When In4AsPSb2 [No. 6] is calculated with PET-OMAD-S (machine-learned potential), the In2AsSb–In2PSb mixing energy (P3m1 endmembers as reference) is -0.397 meV/atom.